## transition structure for formation of GeCl3CH3 and In(CH3)2Cl via gas-phase ligand exchange of GeCl4 with In(CH3)3, singlet path
ωB97X-D3(BJ) results
length of the forming In–Cl bond: 2.66 angstrom
In–Cl Mayer bond order (forming bond): 0.31

## Nb(CH3)Cl4···In(CH3)2Cl product complex formed by gas-phase ligand exchange between NbCl5 and In(CH3)3, singlet
ωB97X-D3(BJ) results
separation of the indium and chlorine atoms between which the reaction forms a bond: 2.57 angstrom
indium-chlorine bond order from Mayer analysis for the bond that the reaction forms: 0.41